DFT results

Calculations on BaCuBiAs(100) surface [P4/nmm] (4.4-Å-thick slab) with HSE (remark: doubtful) yield a DOS within ~0.2 eV of EF of 0.335 states/eV per atom.